Calculated properties

BiSbSe3 in No. 12 was studied in PET-OMAD-S+D3(BJ) (machine-learned potential), where its volume per atom equals 24.8 Å3/atom.